DFT results

Crystal; Space group; Theory; Result
Mg9ZnIn2; P4/mmm; DFT (r2SCAN); "unscreened plasma frequency 7.25 eV; root-mean-square Fermi velocity 10.8 ×10⁵ m/s; figure of merit ρ0λ 10.5 ×10⁻¹⁶ Ω m²; minimum unscreened plasma frequency 6.87 eV; largest intraband plasma frequency 7.44 eV; ρλ along the most favorable axis 10.0 ×10⁻¹⁶ Ω m²"
In4GaBi; Immm; DFT (r2SCAN); "average Bader volume per In atom 27.5 Å^3; average Bader volume per Ga atom 19.8 Å^3; average Bader volume per Bi atom 34.4 Å^3"
NaCaZnScSi4O12; C2; DFT (r2SCAN); "Zn 3d electron count per atom (filled states) 10; normalized first moment of the occupied Zn 3d projected density of states about the VBM -3.58 eV; Sc 3d electron count per atom (filled states) 1.2; normalized first moment of the occupied Sc 3d projected density of states about the VBM -3.08 eV; Si 3p electron count per atom (filled states) 0.9; normalized first moment of the occupied Si 3p projected density of states about the VBM -4.57 eV"
Ag4Cu3F10; Immm; r²SCAN+U; V/N 13 Å³/atom
ScPdCuZn; F-43m; DFT (r2SCAN); "G 32.3 GPa; elastic modulus 89.1 GPa; negative ratio of transverse to axial strain 0.38; volumetric mass density 7.65 g/cm3; B 123 GPa; universal elastic anisotropy index 1.5"
KOsOCl4; C2/m; r²SCAN+rVV10; V/N 22 Å³/atom
SrMgFe(PO4)2; P-1; r²SCAN+U shifted to the HSE06 gap; "refractive index at 589 nm for light polarized at 38° to b 1.69; refractive index at 589 nm at 19° to the c axis 1.70; refractive index n at 40° from [100] (λ = 589 nm) 1.71"
Zr5GaSn3; P63/mcm; DFT (r2SCAN); formation energy -0.7 eV atom⁻¹
Ca4N2Se; Cmcm; DFT (r2SCAN); "me* along b 0.45 m0; electron effective mass along [100] 0.47 m0; conduction-band effective mass along c 0.60 m0"
sillenite-type Bi12GeO20; -; DFT (r2SCAN); ΔE(VB1–VB2) 0.00 eV
LaPSe4; P21/m; r²SCAN+rVV10; incompressibility 22 GPa
Tl2PaW3O12; R-3m; DFT (r2SCAN); formation energy -2.4 eV atom⁻¹
CrSn3(PO4)6; R3; DFT (r2SCAN); "electron effective mass in the ab plane 42 m0; conduction-band effective mass along c 41 m0"
Y5Zn2Bi; I4/mcm; DFT (r2SCAN); "unscreened plasma frequency 1.75 eV; root-mean-square Fermi velocity 2.24 ×10⁵ m/s; figure of merit ρ0λ 39.9 ×10⁻¹⁶ Ω m²; minimum unscreened plasma frequency 1.67 eV; largest intraband plasma frequency 1.89 eV; ρλ along the most favorable axis 35.9 ×10⁻¹⁶ Ω m²"
K3Fe2O4; Fdd2; r²SCAN+U; "energy above hull (E_hull) 36 meV atom⁻¹; volumetric mass density 3.39 g/cm3"
Sc3MnNi8; R3m; DFT (r2SCAN); "magnetization 0.40 T; Fermi-level spin polarization -46 %"
K2TiSi3O9·H2O; P212121; DFT (r2SCAN); "electron DOS effective mass 15 m0; conduction-band effective DOS at 300 K 1.5e+21 per cm³; splitting between the lowest and second-lowest conduction bands 0.00 eV; hole effective mass mh* 16 m0; valence band DOS mass 12 m0; VB effective density of states at 300 K 1.1e+21 per cm³"
lithium metaperiodate; P21/c; DFT (r2SCAN); incompressibility 29 GPa
Sb7O6F9; Aem2; r²SCAN+rVV10; "nearest-neighbour bond length d(Sb–F) 1.94 angstrom; nearest-neighbour bond length d(Sb–O) 1.98 angstrom"
AlTi4N3; P63/mmc; DFT (r2SCAN); electronic density of states at the Fermi level N(EF) 0.15 per eV per atom
VNi14Ge; P4/mmm; DFT (r2SCAN); "magnetization 0.42 T; Fermi-level spin polarization -72 %"
Na3Sc2(BO3)3; R-3c; r²SCAN shifted to the HSE06 gap; "refractive index at 589 nm (E ⊥ c) 1.66; refractive index for 589 nm light polarised parallel to the c-axis 1.63"
MgAu5Zn; P4/mmm; DFT (r2SCAN); "average QTAIM charge of Mg 1.65 e; average QTAIM charge of Au -0.45 e; average QTAIM charge of Zn 0.61 e"
V4Al3; I4/mmm; DFT (r2SCAN); "elastic stiffness constant C11 243 GPa; elastic stiffness constant C12 124 GPa; elastic stiffness constant C13 97.4 GPa; elastic stiffness constant C33 249 GPa; elastic stiffness constant C44 123 GPa; elastic stiffness constant C66 123 GPa"